Calculated properties

When Al-for-Ni substitution in amorphous Ni50Zr50 (averaged over the different sites) is calculated with r2SCAN (remark: not checked against measurements; a learned potential made the glass; only 2 sites gave a value; sites were chosen for an easy hop of the host's atom), the Em (hop into adjacent Ni vacancy) is 0.45 eV.